Computed values

crystal  symmetry  system  theory  remark  result  experiment
B11 ZrAg  -  -  DFT (r2SCAN)  -  bulk elastic modulus 115 GPa  -
Ca4MnO5  #166  temperature: 300, grain: 50  DFT (r2SCAN)  without scattering by spins  lattice contribution to the thermal conductivity at 300 K, maximized over direction (Boltzmann equation, r2SCAN functional) 6.45 W m-1 K-1; κL (avg., isotopically pure, 300 K, r2SCAN-BTE) 5.52 W m-1 K-1; r2SCAN-BTE κl ∥ a at 300 K 6.45 W m-1 K-1; lattice thermal conductivity along the b axis at 300 K (BTE, r2SCAN) 6.45 W m-1 K-1; phonon thermal conductivity along the c axis at 300 K from r2SCAN Boltzmann transport calculations 3.46 W m-1 K-1  -
Tb2Ti2O5S2  #139  -  hybrid DFT (HSE06)  4f moments left out  net magnetization 0.00 Bohr magnetons per atom  -
InTeS2  #166  -  DFT (r2SCAN)  -  E_form -0.38 eV per atom  -
Tl2Cu2SnTe4  #72  -  DFT (r2SCAN)  -  E_form -0.21 eV per atom  -
BaPd2As2  P4/mmm  -  r2SCAN+rVV10  -  spin polarization of the current (negative for minority spin) 0.00 %; Fermi velocity (RMS average) 7.28 10⁵ m/s; lowest plasma frequency ωp along any direction 3.03 eV; product of bulk resistivity and electron mean free path 21.8 10⁻¹⁶ Ω m²; resistivity–mean free path product along the most favorable axis 18.0 10⁻¹⁶ Ω m²; worst-axis ρλ product 37.1 10⁻¹⁶ Ω m²  -
Zn2Sn2SbP3  #5  -  r2SCAN+rVV10  -  r2SCAN-BTE κl ∥ a at 300 K 17.86 W m-1 K-1; lattice thermal conductivity along the b axis at 300 K (BTE, r2SCAN) 17.55 W m-1 K-1; phonon thermal conductivity along the c axis at 300 K from r2SCAN Boltzmann transport calculations 19.96 W m-1 K-1; thermal-conductivity-weighted median phonon mean free path at 300 K from r2SCAN BTE calculations 228.5 nm; κL (avg., isotopically pure, 300 K, r2SCAN-BTE) 19.73 W m-1 K-1; r2SCAN+rVV10 four-phonon scattering fraction for heat-carrying modes at 300 K 14.1 %  -
(10-3)-oriented Pd5Se4 surface  #14  -  DFT (r2SCAN)  -  surface energy γ 0.58 J/m2  -
Sc3Co2ZnIn3  #189  -  DFT (r2SCAN)  -  density 6.58 g cm⁻³; energy relative to the most stable decomposition products 77 meV/atom; cohesive energy Ec 3.69 eV per atom; density of states at the Fermi level 0.40 per eV per atom  -
(001)-oriented AgGa(SeO4)2 surface  #12  -  DFT (r2SCAN)  may be polar  surface energy γ 0.93 J/m2  -
SrBi2Te4  #166  -  perturbation theory (r2SCAN)  -  ε∞ (AMSET input) 12.6  -
cementite (Fe3C)  -  -  DFT (r2SCAN)  -  E_form 0.16 eV per atom  formation enthalpy 20.92 kJ/mol, or 0.05421 eV/atom (298 K)
Zn2NiTa2O8  #15  -  r2SCAN+U  -  volume per atom 11.1 Å³ per atom  -
LuBi2O4Br  #123  -  hybrid DFT (HSE06)  -  calculated energy band gap 2.32 eV  -
Pd7InAs2  #139  -  r2SCAN+rVV10  -  density 10.36 g cm⁻³; energy relative to the most stable decomposition products 30 meV/atom; cohesive energy Ec 4.45 eV per atom; density of states at the Fermi level 0.38 per eV per atom  -
cristobalite-type BPO4  -  -  HSE06, on the structure from r2SCAN0, of the electrons alone, at long wavelengths  -  index of refraction calculated with HSE06 1.571; birefringence Δn calculated with HSE06 0.006  refractive index 1.597 (high-cristobalite type, at 589 nm, mean index), size of the birefringence 0.0052 (at 1014 nm)
Ge3Sb2O9  P63/m  element: O, hole: whole  r2SCAN, with a whole hole  -  first inflection point of the O K-edge with a full core hole 532.4 eV; energy of the first absorption maximum at the oxygen K edge in the full-core-hole (FCH) approximation 534.1 eV; O K-edge XANES first-peak cross section (full core hole) 1.248 Mb; O K-edge XANES main peak position with a full core hole 534.1 eV  -
icosahedral boron arsenide (B6As)  -  -  hybrid DFT (HSE06)  -  HSE06 lattice thermal conductivity in the a direction at 300 K from the phonon BTE 163.17 W m-1 K-1; b-axis lattice thermal conductivity at 300 K (HSE06, phonon BTE) 163.17 W m-1 K-1; lattice thermal cond. κ_latt ∥ c (T = 300 K, HSE06, Boltzmann eq.) 132.22 W m-1 K-1; Λ50 at 300 K (phonon BTE, HSE06) 631.2 nm; directionally averaged lattice thermal conductivity κL of the isotopically pure crystal at 300 K from the HSE06 phonon BTE 165.58 W m-1 K-1; four-phonon scattering fraction for heat-carrying phonons at 300 K (BTE, HSE06) 1.0 %  thermal conductivity 1.2 W/(cm K) (single crystal, 298 K), thermal conductivity 1.2 W/(cm K) (rhombohedral)
BaGeO3  #194  -  DFT (r2SCAN)  -  density 6.08 g cm⁻³; energy relative to the most stable decomposition products 111 meV/atom; cohesive energy Ec 5.28 eV per atom  BaGeO3 (hexagonal): density 4.73 g/cm³
Ag2SnCl6  R-3  -  hybrid DFT (HSE06)  -  calculated lowest direct bandgap 3.53 eV; density 3.42 g cm⁻³; energy relative to the most stable decomposition products -11 meV/atom  -
In3VO6  #206  temperature: 300  Boltzmann equation in r2SCAN+U  -  mean relative phonon linewidth at 300 K (BTE, r2SCAN+U) 4.84 %; κC/(κP + κC) at T = 300 K (r2SCAN+U phonon BTE) 44.44 %  -
Bi2Ga2Se5  #164  -  r2SCAN+rVV10  -  shear modulus of elasticity 19 GPa; Young modulus 50 GPa  -
AuTl2Sn3  #8  -  DFT (r2SCAN)  -  Fermi velocity (RMS average) 7.84 10⁵ m/s; ωp,a 4.90 eV; plasma frequency ωp along b 4.68 eV; unscreened plasma frequency along c 4.25 eV  -
YZr  #57  -  DFT (r2SCAN)  -  net magnetization 0.10 Bohr magnetons per atom  -